Calculated properties

Within r2SCAN, intermetallic Cu5Al (P3m1, no. 156) is found to have a density of states within about 0.4 eV of the Fermi level of 0.294 states/eV per atom.

Within HSE06, Pb_Ga (next to 6 Ga and 6 Ta) in Ta3MoGa2C2 (tantalum molybdenum gallium carbide) (P3m1, no. 156) (1 of 8 replaced) is found to have a density of states within about 0.4 eV of the Fermi level of 0.335 states/eV per atom.

Within BEEF-vdW, Ga_Ge in A15 Cr3Ge (12.5% Ga doping) is found to have a density of states within about 0.4 eV of the Fermi level of 0.790 states/eV per atom.

Y4P3Se (I4/mmm, no. 139) was studied in LDA, where its density of states within about 0.4 eV of the Fermi level equals 0.228 states/eV per atom.

Sr2MnO3F (P4/nmm, no. 129) was studied in PBEsol (remark: not the ground state), where its density of states within about 0.4 eV of the Fermi level equals 0.163 states/eV per atom, its spin polarisation near the Fermi level equals 91.33 %, its shear modulus (Hill average) equals 48.92 GPa, its Young's modulus (Hill average) equals 128.3 GPa, its elastic constant C11 equals 187.2 GPa and its elastic constant C12 equals 79.18 GPa.

Within PBEsol, Ni_Rh (8-fold site) in intermetallic ScRh4Ga3 (R-3m, no. 166) (1 of 16 replaced) is found to have a density of states within about 0.4 eV of the Fermi level of 0.368 states/eV per atom.

Within PBEsol, intermetallic Sc4Ag2ZnCd (C2/m, no. 12) is found to have a density of states within about 0.4 eV of the Fermi level of 0.985 states/eV per atom and an energy of mixing from Sc2AgZn and Sc2AgCd in the Pmma structure of 8.269 meV/atom.

Ta_Ni in Ni3C (nickel carbide) (R-3c, no. 167) (1 of 24 replaced) was studied in LDA, where its density of states within about 0.4 eV of the Fermi level equals 0.601 states/eV per atom.

Within HSE06, Ag_Ir (4-fold site) in Mg2TiIr5B2 (magnesium titanium iridium boride) (P4/mbm, no. 127) (1 of 20 replaced) is found to have a density of states within about 0.4 eV of the Fermi level of 0.143 states/eV per atom.

Sc substituting for Ti in TiRh3 (Pm-3m) (1 in 8) was studied in HSEsol, where its density of states within about 0.4 eV of the Fermi level equals 0.595 states/eV per atom.

Within HSEsol, intermetallic Ca3Cu7Ga2 (C2/m, no. 12) is found to have a density of states within about 0.4 eV of the Fermi level of 0.377 states/eV per atom.

Ga substituting for Si (6-fold site) in Zr2Ni12Si7 (P-3) (1 in 14) was studied in r2SCAN (remark: doubtful: the average over energy may be far from the value at the Fermi level itself, and can even change the other way), where its density of states within about 0.4 eV of the Fermi level equals 0.498 states/eV per atom.